Simulation summary

compound; space group; theory; result
Sn2Cu; C2/c; r2SCAN; "near-Fermi-level density of states (DOS, window half-width ≈ 0.2 eV) 0.403 states/eV per atom; orientationally averaged unscreened plasma frequency 7.301 eV; bulk resistivity × MFP, directional mean 10.47 10⁻¹⁶ Ω m²"
Al3NiTi2; #166; PBEsol; "near-Fermi-level density of states (DOS, window half-width ≈ 0.2 eV) 1.080 states/eV per atom; polycrystalline shear modulus in the Voigt-Reuss-Hill approximation 96.12 GPa; E_VRH 233.7 GPa; elastic stiffness constant C11 264.3 GPa; elastic stiffness constant C12 58.36 GPa; elastic stiffness constant C13 79.50 GPa"